First-principles data

At the PBEsol level, AgZn2BO4 [I-42m] shows a calculated band-gap energy of 0.38 eV.

At the HISS level, a (100) slab of AgZnVO4 [#82] (12.6 Å film) shows a calculated band-gap energy of 4.53 eV.

At the HSE06 level, a (11-20) slab of ordered CdS0.4Se0.6 [#160] (4.2 Å film) shows a calculated band-gap energy of 2.87 eV.

At the HSE06 level, a (11-20) slab of Nb2CuCS2 [#156] (6.6 Å film) shows a calculated band-gap energy of 0.00 eV.